Simulation summary

r²SCAN gives Zr segregant at the Ti-terminated Rh(111)/TiN(111) coincidence interface (most open Rh site, solute density 1/1.00 nm⁻², coincidence cell 16:13, twist 13.9°, ε(TiN) = -0.4%, -0.4%) (remark: not checked against measurements; an idealized interface, with no sites tried inside the TiN) a segregation energy relative to a substitutional site in bulk Rh (negative = favorable segregation) of 1.73 eV.
r²SCAN gives Cu segregated to the Rh(111)/Ru(0001) coherent interface (one solute per 0.75 nm² of interface, lattice-matched at 1:1 surface cells with a 0° twist, mismatch strain of -0.6% and -0.6% taken up by Ru) (remark: not checked against measurements; an idealized interface, with no sites tried inside the Ru) a ΔE_seg for the most stable segregation site, bulk Rh substitutional reference (negative = attractive) of -0.06 eV.
GGA-PBEsol predicts that Mg at the Rh(111)/α-quartz SiO2(0001) coincidence interface with O-terminated SiO2 (interfacial solute density of one atom per 0.81 nm², 13:4 surface cells in coincidence at 13.9°, SiO2 side strained by -1.5% and -1.5%) (remark: not checked against measurements; an idealized interface, with no sites tried inside the SiO2; a lower, rearranged form isn't counted) has a ΔE_seg for the most stable segregation site, bulk Rh substitutional reference (negative = attractive) of -2.45 eV.
rev-vdW-DF2 predicts that titanium at the coincidence interface joining Rh(111) to a graphene bilayer (a single solute atom per 0.81 nm², 13:16 in-plane cell ratio, misoriented by 13.9°, graphene strained -1.6%/-1.6%) (remark: not checked against measurements; an idealized interface, with no sites tried inside the graphene) has a ΔE_seg for the most stable segregation site, bulk Rh substitutional reference (negative = attractive) of -0.43 eV.
GGA-PBEsol predicts that interfacial Pd in the Rh(111)/Al2O3(0001) coincidence interface (alpha polymorph of Al2O3, Al-terminated) (interfacial solute density of one atom per 0.75 nm², 3:1 surface cells in coincidence at 30°, Al2O3 side strained by -2.2% and -2.2%) (remark: not checked against measurements; an idealized interface, with no sites tried inside the Al2O3; the cell's two interfaces act on each other across the thin layer) has a ΔE_seg for the most stable segregation site, bulk Rh substitutional reference (negative = attractive) of -0.20 eV.
RPBE gives W segregant at the N-terminated Rh(111)/WC-type TaN(0001) coincidence interface (interfacial solute density of one atom per 1.00 nm², 16:13 surface cells in coincidence at 13.9°, TaN side strained by 1.5% and 1.5%) (remark: not checked against measurements; an idealized interface, with no sites tried inside the TaN) a ΔE_seg for the most stable segregation site, bulk Rh substitutional reference (negative = attractive) of -0.27 eV.
r²SCAN predicts that fcc Rh Σ9 (221)[1-10] symmetrical tilt grain boundary with Ag impurity (substitutional at the most compressed Rh site, one solute per 0.87 nm²) (remark: this method missed its lab check) has a segregation energy relative to a substitutional site in bulk Rh (negative = favorable segregation) of -0.06 eV.
RPBE predicts that Ta at the coincidence-lattice interface between Rh(111) and Si-terminated 3C-SiC(111) (interfacial solute density of one atom per 0.75 nm², 4:3 surface cells in coincidence at 30°, SiC side strained by 0.7% and 0.7%) (remark: not checked against measurements; an idealized interface, with no sites tried inside the SiC) has a ΔE_seg for the most stable segregation site, bulk Rh substitutional reference (negative = attractive) of -0.12 eV.
r²SCAN gives W impurity at the coincidence-matched Rh(111)/Ta(110) (bcc) heterointerface (most compressed Rh site substituted, 0.75 nm² of interface per solute atom, supercell of 6:5 surface unit cells, rotated 19.5°, strain on Ta -0.4% and -2.4%) (remark: not checked against measurements; an idealized interface, with no sites tried inside the Ta) a segregation energy relative to a substitutional site in bulk Rh (negative = favorable segregation) of 0.16 eV.